Simulation summary

PET-OMAD-S (machine-learned potential) run on Ga7As3Sb4 in Cm finished: volume = 25.9 Å³/atom
r2SCAN run on monoclinic cobalt monogermanide, +3% [010]/[100] shear strain finished: average DOS within approximately ±0.2 eV of the Fermi level = 0.523 states/eV per atom
PBE run on YInGa4Al2N8 in Pm, +2.4% uniaxial strain parallel to [100] finished: electron effective mass = 0.19 m₀
PBEsol run on Co2Ni2Cu in R3m, +0.75% biaxial strain in the (0001) plane finished: average DOS within approximately ±0.2 eV of the Fermi level = 1.058 states/eV per atom, spin polarization near the Fermi level = -68.43 %, maximum atom-resolved spin moment = 1.590 μ_B
r2SCAN run on ScIn2BN4 in C2/m finished: volume = 11.0 Å³/atom
GFN1-xTB (tight binding) run on SiC7 in P-43m, +1.6% isotropic strain within the (001) plane finished: volume = 7.1 Å³/atom
PET-MAD-S 1.6 (machine-learned potential) run on Pb3Si3N8 in R-3m finished: volume = 11.7 Å³/atom
LDA run on Fe4CoPt5 in P4/mmm finished: calculated band-gap energy = 0.00 eV
LDA run on gamma-Nb4N3, (001) plane strained biaxially by -2.4%, remaining dimensions unchanged finished: average nearest-neighbor distance = 2.109 angstrom, shortest N–X distance (X in the first shell) = 2.109 angstrom, maximum distance from N to its first-shell neighbors = 2.143 angstrom
WC run on ZnSe in P42/mnm finished: calculated Eg (direct) = 1.439 eV; vs observed: ZnSe (F-43m): band gap 2.7 eV (bulk)
PBEsol run on Mg3ZnO4 in P4/mmm finished: static dielectric constant κ = 12.7
MACE-MPA-0+D3(BJ) (machine-learned potential) run on Y4As2Te3 in P-6m2 finished: ΔHf = -0.93 eV/atom